DFT results

Calculations on Nb₃Ta₂Ti in P4/mmm (using the TiTa₂Mo₃ cell parameters) with PET-OMAD-S (machine-learned potential) (remark: without LO-TO splitting) yield an ω_max(Γ) of 247 cm^-1.
Calculations on LuCaSe₂ in R-3m with SevenNet-l3i5 (machine-learned potential) yield a VRH shear modulus G of 27.88 GPa, an aggregate Young's modulus Y (VRH) of 72.46 GPa, a single-crystal elastic constant C11 of 96.01 GPa, a single-crystal elastic constant C12 of 35.56 GPa, a single-crystal elastic constant C13 of 48.84 GPa and a single-crystal elastic constant C33 of 83.94 GPa.
With SevenNet-l3i5 (machine-learned potential), we obtain for L12 Pd₃V (remark: without LO-TO splitting) an ω_max(Γ) of 228 cm^-1.
Calculations on IrLa₂Ca₂ in P4/mmm with r²SCAN yield a volume per atom of 37 Å3/atom.
Calculations on ScGaAl2N4 in Cmmm with PBEsol yield an electron band mass of 0.52 m_0.
Calculations on CuInTeS in Cc with PET-OMAD-S (machine-learned potential) yield a bulk modulus B_0 of 58 GPa.
Calculations on Al₃Hg₃Sb₃SO₂ in Cm with PBEsol (remark: doubtful) yield a harmonic average of the effective mass of holes over crystal directions of 0.261 m_0.
With PBEsol, we obtain for SrB₂Te₄ in Cccm a bulk modulus B_0 of 31 GPa.
With r²SCAN, we obtain for Al₂Ga₃InN₆ in Pmm2 a mass density of 5.484 g cm⁻³, an average nearest-neighbor distance of 1.928 angstrom, a unit-cell parameter a of 3.199 angstrom, a unit-cell parameter b of 9.679 angstrom, a c of 4.519 angstrom and an average N-site bond length (4 nearest neighbors) of 1.967 angstrom.
With PBEsol, we obtain for Cs₂PoBr₂Cl₄ in I4/mmm a heat of formation of -1.4 eV atom⁻¹.
With SevenNet-l3i5 (machine-learned potential), we obtain for Zn₃S₂Se in Cmc2₁ a heat of formation of -0.8 eV atom⁻¹.
With PBEsol, we obtain for thallium(I) orthovanadate in Imm2 (uniaxial [100] strain of +1.5%) an E_strain of 0.636 meV/atom and a uniaxial stress (tension positive) of 0.701 GPa.
With r²SCAN, we obtain for Sn₃RhLa in I4mm a heat of formation of -0.7 eV atom⁻¹.
With vdW-DF2, we obtain for SrHOBr in P6₃mc an electron band mass of 0.35 m_0.
With r²SCAN, we obtain for NiTiSi₄ in R-3m (+1.5% [11-20] uniaxial strain, lateral dimensions fixed) a lowest Γ-point phonon frequency excluding acoustic modes (imaginary reported as negative) of 144.2 cm^-1.
With LAK, we obtain for CoTi₄Si in I422 an electronic density of states near the Fermi level (within about 0.2 eV) of 1.257 states/eV per atom.
With WC, we obtain for CuW in Pmmn (remark: doubtful: it includes the strain energy of another functional's geometry) a heat of formation of 0.3 eV atom⁻¹.
Calculations on Sr₅BaSe₂Te₄ in C2/m with HSE06 (remark: doubtful: it includes the strain energy of another functional's geometry) yield a mixing energy relative to Sr₃SeTe₂ and Ba₃SeTe₂ in the Immm structure of 6.038 meV/atom.
Calculations on Al₃Ru₂ in I4/mmm (-1.5% (110) biaxial strain) with HSE06 yield a lowest Γ-point phonon frequency excluding acoustic modes (imaginary reported as negative) of 147.6 cm^-1.
Calculations on Au₅Ba in F-43m with r2SCAN+rVV10 yield a heat of formation of -0.4 eV atom⁻¹.
With HISS, we obtain for SrMgAl4 in P6/mmm (+2% uniaxial strain along [11-20]) an electronic density of states near the Fermi level (within about 0.2 eV) of 0.379 states/eV per atom.
With PBEsol, we obtain for AlInMgO₄ in R3m an electron band mass of 0.30 m_0.
With PET-OMat-S (machine-learned potential), we obtain for RuLaC₂ in Cmcm a VRH shear modulus G of 65.86 GPa, an aggregate Young's modulus Y (VRH) of 170.8 GPa, a Poisson's ratio (Voigt–Reuss–Hill average) of 0.297, a longitudinal sound speed in the polycrystalline material of 5.492 km/s, a transverse sound velocity v_t of the polycrystalline aggregate of 2.952 km/s and a Debye temperature (elastic) of 402.4 K.
With SevenNet-0 (machine-learned potential), we obtain for AlZn₃ in C2/m (+2% (010) biaxial strain) (remark: without LO-TO splitting) an ω_max(Γ) of 187 cm^-1.